Computed values

CdSSeSn, two-dimensional (2D) nanosheet, +0.8% biaxial strain in its plane / DFT-PBEsol / E_vac − E_CBM 3.7 eV
MoS3SeW, two-dimensional (2D) nanosheet / DFT-PBEsol (remark: doubtful) / E_vac − E_CBM 4.3 eV
ZrTiSn2S8, sheet / LAK / E_vac − E_CBM 5.7 eV
Al2SSe, two-dimensional (2D) nanosheet / DFT-HSE06 / E_vac − E_CBM 3.7 eV
lead monoxide, two-dimensional (2D) nanosheet / r²SCAN+D3(BJ) / E_vac − E_CBM 2.2 eV
chromium trichloride, two-dimensional (2D) nanosheet / DFT-PBE / E_vac − E_CBM 4.9 eV
tin monoselenide, two-dimensional (2D) nanosheet, on the lattice of PbSe / DFT-HSE06 / E_vac − E_CBM 3.4 eV
As3In2GaSe6Te3, sheet / DFT-PBEsol (remark: doubtful) / E_vac − E_CBM 4.3 eV
InS, sheet / DFT-r2SCAN / E_vac − E_CBM 4.4 eV
Mo2SSe3, two-dimensional (2D) nanosheet, +4% uniaxial strain along a shortest lattice vector, other dimensions held / RPBE (remark: doubtful) / E_vac − E_CBM 4.1 eV
Bi3SbTe6, two-dimensional (2D) nanosheet, -2.4% biaxial strain in its plane / DFT-PBE / E_vac − E_CBM 3.9 eV
Hf3Se8Zr, two-dimensional (2D) nanosheet, +6% uniaxial strain along a shortest lattice vector / HSE03 / E_vac − E_CBM 4.9 eV